Simulation summary

PF3 adsorbed on Ni-terminated δ-Ni2Si(100) (axes b < a < c) precovered with 1.9 PF3 per nm², slab area 1.05 × 10⁻¹⁴ cm² per cell; rev-vdW-DF2; d_min(P–Ni), adsorbate P to surface Ni: 2.08 Å; r_max(F–P), adsorbate-internal bonds: 1.58 Å